Simulation summary

- Ga₂Ag₂Mg₅ in C2/m: r2SCAN n(Ag 4d) per atom summed over filled states 9.9, centre of gravity of the occupied Ag 4d states with respect to the Fermi energy -5.53 eV, n(Ga 4s) per atom summed over filled states 1.4, centre of gravity of the occupied Ga 4s states with respect to the Fermi energy -6.73 eV, n(Ga 4p) per atom summed over filled states 3.1, centre of gravity of the occupied Ga 4p states with respect to the Fermi energy -3.15 eV
- NiMnScSi₂ in I4̄m2: r2SCAN n(Si 3p) per atom summed over filled states 3.3, centre of gravity of the occupied Si 3p states with respect to the Fermi energy -3.83 eV